Task: estimate the r2SCAN+D4 result for a two-dimensional (2D) nanosheet of BiInSb2Se6 [Cm] (2 layers) (remark: doubtful).
Answer: hole effective mass mh* harmonically averaged over directions 0.868 m_0

Q: What does DFT (PBEsol) give for Zn2SnGeO6 [R3]?
A: The hole effective mass mh* harmonically averaged over directions is 2.607 m_0, the modulus of rigidity (Hill average) is 91.01 GPa, the Young's modulus E in the Hill approximation is 237.6 GPa, the highest Γ-point phonon frequency of the simulation cell is 703.5 cm-1, the energy relative to the composition-weighted average of ZnSnO3 and ZnGeO3 in their R3c forms is 2.989 meV/atom and the ν (Hill average) is 0.305.

Task: estimate the AK13 result for ScGa2CrO6 [R3] (remark: doubtful).
Answer: hole effective mass mh* harmonically averaged over directions 3.624 m_0

Task: estimate the DFT (PBEsol) result for SnGe4STe4 [Cm].
Answer: hole effective mass mh* harmonically averaged over directions 0.056 m_0

Q: What does DFT (r2SCAN) give for Li4Ge2S5O [Cm]?
A: The hole effective mass mh* harmonically averaged over directions is 0.907 m_0 and the energy relative to the composition-weighted average of Li2GeO3 and Li2GeS3 in their Imm2 forms is 90.14 meV/atom.

Task: estimate the DFT (PBEsol) result for ordered In0.5Al0.5Se [Pmn21].
Answer: hole effective mass mh* harmonically averaged over directions 0.309 m_0, modulus of rigidity (Hill average) 21.59 GPa, Young's modulus E in the Hill approximation 53.13 GPa, highest Γ-point phonon frequency of the simulation cell 368.0 cm-1, ν (Hill average) 0.231 and longitudinal wave velocity of the polycrystalline aggregate 3.431 km s⁻¹

Q: What does DFT (PBEsol) give for BeTe [F-43m]?
A: The hole effective mass mh* harmonically averaged over directions is 0.274 m_0.

Task: estimate the DFT (r2SCAN) result for MgGeN2 [P21/c].
Answer: hole effective mass mh* harmonically averaged over directions 1.032 m_0

Task: estimate the rSCAN result for Sr3CaO4 [Pm-3m].
Answer: hole effective mass mh* harmonically averaged over directions 0.906 m_0

Task: estimate the PBEsol+D3(BJ) result for Zn2Si2PSb2As [C2].
Answer: hole effective mass mh* harmonically averaged over directions 0.144 m_0 and energy relative to the composition-weighted average of Zn2Si2PAs3 and Zn2Si2PSb3 in their C2 forms 29.13 meV/atom

Task: estimate the rev-vdW-DF2 result for ordered Sb2S1.5Se1.5 [Pmc21].
Answer: hole effective mass mh* harmonically averaged over directions 0.674 m_0

Task: estimate the r2SCAN+D3(BJ)-ATM result for InAlS3 [C2/m].
Answer: hole effective mass mh* harmonically averaged over directions 2.401 m_0

Task: estimate the LAK result for KLi2VO4 [I-42m] (remark: doubtful).
Answer: hole effective mass mh* harmonically averaged over directions 2.985 m_0

Task: estimate the DFT (r2SCAN) result for AlGeO3 [P-31m].
Answer: hole effective mass mh* harmonically averaged over directions 0.686 m_0

Task: estimate the DFT (PBEsol) result for YScTa2Ir4Sb4 [Pm].
Answer: hole effective mass mh* harmonically averaged over directions 0.720 m_0

Q: What does WC give for Rb8SeSTe2 [P2/m] (remark: doubtful)?
A: The hole effective mass mh* harmonically averaged over directions is 2.422 m_0.

Q: What does vdW-DF2 give for MgZnC2N4 [P2/m] (remark: doubtful)?
A: The hole effective mass mh* harmonically averaged over directions is 0.892 m_0.

Q: What does EV93 give for Mg2AlGa3O8 [Cm]?
A: The hole effective mass mh* harmonically averaged over directions is 2.350 m_0.

Q: What does WC give for Mg2CdHgSe4 [I-4]?
A: The hole effective mass mh* harmonically averaged over directions is 0.303 m_0.

Q: What does MVS give for Mg3BN3 [P63/m]?
A: The hole effective mass mh* harmonically averaged over directions is 1.962 m_0.

Q: What does r2SCAN+D3(BJ) give for a two-dimensional (2D) nanosheet of LiH2N [C2/c] (1 layer)?
A: The hole effective mass mh* harmonically averaged over directions is 1.145 m_0.

Q: What does DFT-LDA give for a two-dimensional (2D) nanosheet of GeBiTe3 [P-31m] (4 layers)?
A: The hole effective mass mh* harmonically averaged over directions is 0.621 m_0.

Q: What does DFT (r2SCAN) give for CsKCd2P2 [C2/m]?
A: The hole effective mass mh* harmonically averaged over directions is 0.139 m_0.

Task: estimate the SCAN result for MgAgInSe3 [Cm] (remark: doubtful).
Answer: hole effective mass mh* harmonically averaged over directions 0.858 m_0